3R-gallium selenide; vdW-DF-cx (remark: without LO-TO splitting); highest phonon wavenumber at q = 0 (without LO–TO splitting) 304 cm⁻¹; vs observed: highest zone-centre phonon = 307.4 cm⁻¹ (γ, single crystal, 298 K, A1 mode, Raman scattering)